crystal; symmetry; case; method; remark; result
monoclinic Zr₄N₅; No. 12; -; r2SCAN; -; magnetic moment 0.00 μB/atom
rhombohedral CdGa₄Sb₄Se; No. 160; -; HSE06+D3; -; magnetic moment 0.00 μB/atom
cubic Ho₄Ir₇Ge₆; No. 229; -; r2SCAN, for the best-conducting or the mean polarisation; above a zero of ε1 at 0.62 eV that is too damped to count; energy of the lowest plasmon for the best-conducting or the mean polarisation 17.75 eV
tetragonal CuMg₂InS₄; No. 121; (110) surface plane; r2SCAN+rVV10; -; surface energy 0.72 J/m2
Sc6Co2H; P21/c; (102) surface, no spin; r2SCAN; -; work function 3.63 eV
Hf2MnCo5B2; P4/mbm; -; r2SCAN; the magnetic order is undecided; magnetic moment 0.55 μB/atom
Nb5Al; Cmmm; (010) surface; r2SCAN; -; surface energy 2.05 J/m2
monoclinic Ba₃Gd₂O₅(O₂); No. 12; -; HSE06, on the structure from r2SCAN; -; electronic permittivity in HSE06 3.55
orthorhombic HfTa₃Si₂; No. 42; -; r2SCAN; -; formation energy -0.64 eV/atom
tetragonal ZnIn₂SnSb₄; No. 121; -; HSE06 with spin-orbit coupling where it matters, over all directions; -; electron effective mass 0.02 m_e
monoclinic LaYO₂(O₂); No. 8; -; DD-r2SCANH with spin-orbit coupling; -; excess of the least direct gap over the band gap by DD-r2SCANH 0.04 eV
orthorhombic In₂Ge₃Bi₂; No. 58; -; r2SCAN+rVV10; -; calculated band gap 0.00 eV